| Formula | Symmetry | Theory | Remark | Energy of mixing from Ga2C3N6 and In2C3N6 in the R-3c structure [meV/atom] |
|---|---|---|---|---|
| rhombohedral InGaC3N6 | R3c | rev-vdW-DF2 | doubtful: it includes the strain energy of another functional's geometry | 6.585 |